First-principles data

DFT (LDA) gives O18 Se5 Te3 [R3] (remark: doubtful: it includes the strain energy of another functional's geometry) a mixing energy relative to Te4O9 and Se4O9 in the R-3 structure of 38.25 meV atom⁻¹.